compound & case & theory & remark & anion vertical detachment energy [eV] \\
\hline
gaseous TeCl(NEtMe) & name: chloro(ethylmethylamido)tellurium & ωB97M-V//ωB97X-D3(BJ) & not checked against measurements; spin-contaminated & 3.04 \\